First-principles data

1. CoAgCu$_{2}$ in P2/m: MACE-MPA-0 (machine-learned potential) average volume per atom 13.4 Å3/atom
2. Mg$_{6}$Pd$_{2}$AlGa in Pmm2, +0.5% uniaxial strain parallel to [010]: r²SCAN average volume per atom 19.1 Å3/atom
3. AuPbSeF in P4/nmm: GGA-PBEsol average volume per atom 19.4 Å3/atom
4. C6H8Al2O4 in P-1: rVV10 average volume per atom 9.8 Å3/atom